{"compound": "amorphous InGaZnO4 (cooled at 270 K/ps)", "system": "O atom (bonded to 1 In, 1 Ga and 1 Zn; 2.85 Å from the defect) at interstitial H (charge -1; as H on metal; nearest metals Zn at 1.6 Å, Zn at 2.0 Å, In at 2.7 Å, Ga at 2.8 Å and Zn at 3.1 Å)", "method": "r²SCAN", "remark": "such values missed their lab check; a learned potential made the glass; usually not the lowest form at this charge; includes a lasting rearrangement of the glass; the sign means little, as η is near 1", "C_Q (e²qQ/h) of ¹⁷O [MHz]": 4.35, "electric field gradient asymmetry parameter": 0.90}